{"compound": "Hg5CuCsAs4Se12", "space_group": "I-4", "method": "r²SCAN+rVV10", "net magnetic moment μ [Bohr magnetons per atom]": 0.0}
{"compound": "In2CdS4", "space_group": "Fd-3m", "method": "r2SCAN", "calculated minimum direct energy gap [eV]": 1.89, "experiment": "smallest direct gap = 2.62 eV (spinel, 300 K, allowed transition, optical)"}
{"compound": "SiNF7", "space_group": "R3m", "method": "the Bethe-Salpeter equation for an X-ray absorption spectrum (on r²SCAN's bands)", "σ_abs at the first N K-edge XAS peak (BSE) [Mb]": 25.66}
{"compound": "ordered W0.75Mo0.25", "space_group": "Pm-3n", "method": "r2SCAN", "calculated energy band gap [eV]": 0.0}